First-principles data

Within rev-vdW-DF2, a Ta substitutional on Nb (Ta(Nb)) in niobium molybdenum selenide (NbMoSe4) in #187 (1 in 4) (remark: doubtful) is found to have a lattice constant c of 12.90 Å.
A F substitutional on O (F(O)) (next to 2 Hf) in hafnium zirconium oxide (HfZrO4) in #115 (6.25% F) was studied in GGA-PBE, where its lattice constant c equals 5.195 Å, its mean distance from the doped site to its 2 nearest neighbours equals 2.201 Å and its change in volume per atom equals 0.864 %.
A vanadium substitutional on Mo in tungsten molybdenum oxide (WMoO6) in #103 (1 in 4) was studied in GGA-PBEsol (remark: doubtful), where its lattice constant c equals 7.928 Å.
Within GGA-PBEsol, calcium lead titanium oxide (CaPbTi2O6) in #25 (remark: doubtful) is found to have a lattice constant c of 4.390 Å.